Calculated properties

According to r2SCAN+D3(BJ), niobium vanadium oxide (NbVO5) (No. 31) has an average distance from Nb to its 5 nearest neighbors of 1.952 Å. According to DFT (r2SCAN), niobium molybdenum oxide (Nb2MoO8) (No. 8) has an average distance from Nb to its 5 nearest neighbors of 1.968 Å.